Al7BN8 [No. 8], Sr substitutional on B (Sr_B), atomically ordered alloy / r2SCAN with HSE06 band edges (remark: a further charge may be stable; this method missed its lab check) / highest stable charge state: 0.00 e / q_min (lowest stable charge state): -1 e